At the r2SCAN level, an O atom (bonded to 2 In, 1 Ga and 1 Zn; 2.30 Å from the defect) at interstitial H (charge -1; as a hydroxyl; nearest metals Ga at 2.3 Å, In at 2.6 Å, In at 2.8 Å, In at 2.8 Å and Ga at 3.0 Å) in amorphous In-Ga-Zn oxide (In:Ga:Zn = 3:1:2) (remark: not checked against measurements; a learned potential made the glass; it may ionize in a larger cell; metals trap two of the electrons, and in HSE06 such forms are almost never as stable as charge +1; without the cell's charged background, about 0.2 eV higher per unit of positive charge; with the core hole its sign may differ) shows an initial-state O 1s binding energy relative to the average for oxygen in the defect-free film of 0.51 eV and an initial-state ΔBE(O 1s) vs. the same atom without the defect of -0.16 eV.
At the r2SCAN level, an O atom (bonded to 3 In and 1 Zn; 3.93 Å from the defect) at interstitial H (charge -1; as a hydroxyl; nearest metals Zn at 2.5 Å, In at 2.5 Å, In at 2.7 Å, In at 2.8 Å and In at 3.0 Å) in amorphous oxide with a metal composition of In:Ga:Zn = 4:1:1 (remark: not checked against measurements; a learned potential made the glass; metals trap two of the electrons, and in HSE06 such forms are almost never as stable as charge +1; includes a lasting rearrangement of the glass; without the cell's charged background, about 0.2 eV higher per unit of positive charge; with the core hole its sign may differ) shows an initial-state O 1s binding energy relative to the average for oxygen in the defect-free film of 0.10 eV and an initial-state ΔBE(O 1s) vs. the same atom without the defect of 0.08 eV.
At the r2SCAN level, an O atom (bonded to 3 In and 1 Ga; 2.60 Å from the defect) at an O vacancy holding one H (charge -1; as H on metal; the missing O was bonded to 4 In; nearest metals In at 2.0 Å, In at 2.3 Å, In at 2.3 Å, In at 2.3 Å and In at 3.6 Å) in amorphous indium gallium oxide with an atomic In:Ga ratio of 3:1 (remark: not checked against measurements; a learned potential made the glass; it may ionize in a larger cell; metals trap two of the electrons, and in HSE06 such forms are almost never as stable as charge +1; without the cell's charged background, about 0.2 eV higher per unit of positive charge; with the core hole its sign may differ) shows an initial-state O 1s binding energy relative to the average for oxygen in the defect-free film of 0.37 eV and an initial-state ΔBE(O 1s) vs. the same atom without the defect of 0.04 eV.
According to r2SCAN, an O atom (bonded to 2 In and 1 Ga; 3.23 Å from the defect) at an O vacancy holding one H (charge +1; as H on metal; the missing O was bonded to 1 In and 2 Ga; nearest metals Ga at 1.8 Å, In at 1.9 Å, Ga at 2.8 Å, Ga at 3.3 Å and Ga at 3.4 Å) in amorphous In-Ga-Zn oxide (In:Ga:Zn = 2:3:1) (remark: not checked against measurements; a learned potential made the glass; without the cell's charged background, about 0.2 eV higher per unit of positive charge; with the core hole its sign may differ) has an initial-state O 1s binding energy relative to the average for oxygen in the defect-free film of -0.31 eV and an initial-state ΔBE(O 1s) vs. the same atom without the defect of 0.05 eV.
At the r2SCAN level, an O atom (of a hydroxyl; neighbours Zn at 2.10 Å (which has 4 O), In at 2.17 Å (5 O), In at 2.65 Å (6 O); H at 0.974 Å; 0.97 Å from the defect) at interstitial H (charge +1; as a hydroxyl; nearest metals Ga at 2.4 Å, Zn at 2.5 Å, In at 2.6 Å, In at 3.1 Å and Zn at 3.1 Å) in amorphous InGaZnO4 (cooled at 3 K/ps) (remark: not checked against measurements; a learned potential made the glass; without the cell's charged background, about 0.2 eV higher per unit of positive charge; with the core hole its sign may differ) shows an initial-state O 1s binding energy relative to the average for oxygen in the defect-free film of 0.90 eV and an initial-state ΔBE(O 1s) vs. the same atom without the defect of 1.42 eV.
At the r2SCAN level, an O atom (neighbours In at 2.09 Å (which has 5 O), In at 2.09 Å (5 O), Zn at 2.17 Å (5 O), In at 2.39 Å (7 O)) in amorphous oxide with a metal composition of In:Ga:Zn = 3:2:1 (defect-free, quenched sample 6) (remark: not checked against measurements; a learned potential made the glass) shows an initial-state O 1s binding energy relative to the average for oxygen in the defect-free film of 0.33 eV.
According to r2SCAN, an O atom (bonded to 4 In; 3.95 Å from the defect) at interstitial H (charge -1; as H on metal; nearest metals In at 1.9 Å, In at 2.2 Å, Ga at 2.9 Å, Zn at 2.9 Å and In at 3.1 Å) in amorphous In-Ga-Zn oxide (In:Ga:Zn = 10:1:1) (remark: not checked against measurements; a learned potential made the glass; usually not the lowest form at this charge; without the cell's charged background, about 0.2 eV higher per unit of positive charge; with the core hole its sign may differ) has an initial-state O 1s binding energy relative to the average for oxygen in the defect-free film of 0.20 eV and an initial-state ΔBE(O 1s) vs. the same atom without the defect of 0.15 eV.
At the r2SCAN level, an O atom (bonded to 2 In and 2 Zn; 2.58 Å from the defect) at an O vacancy holding one H (charge -1; as H on metal; the missing O was bonded to 2 In and 2 Zn; nearest metals Zn at 1.9 Å, In at 1.9 Å, Zn at 2.1 Å, In at 2.4 Å and Zn at 2.7 Å) in amorphous indium zinc oxide with an atomic In:Zn ratio of 1:3 (remark: not checked against measurements; a learned potential made the glass; it may ionize in a larger cell; metals trap two of the electrons, and in HSE06 such forms are almost never as stable as charge +1; without the cell's charged background, about 0.2 eV higher per unit of positive charge; with the core hole its sign may differ) shows an initial-state O 1s binding energy relative to the average for oxygen in the defect-free film of 0.06 eV and an initial-state ΔBE(O 1s) vs. the same atom without the defect of 0.01 eV.